rev-vdW-DF2 run on InGa2Te2Se (Cm) finished: volume per atom = 30.8 Å^3/atom